MoSi2-type Cr2Al, Rh(Cr) center, 1 out of 18 by PBEsol+DMFT -> largest lasting moment of a d shell in the paramagnet 0.282 μB, largest instantaneous moment of a d shell 1.989 μB
V5S8 (space group C2/m), Ni(V) center (site 1 of 3), 1 out of 10 by PBEsol+DMFT -> largest lasting moment of a d shell in the paramagnet 1.757 μB, largest instantaneous moment of a d shell 2.290 μB